Computed values

monoclinic LaIrIn (C2/m) | r²SCAN | La 5d partial density of states at the Fermi level per eV per La atom 0.31 | La 4f partial density of states at the Fermi level per eV per La atom 0.055 | Ir 5d partial density of states at the Fermi level per eV per Ir atom 0.37 | In 5s partial density of states at the Fermi level per eV per In atom 0.032 | In 5p partial density of states at the Fermi level per eV per In atom 0.38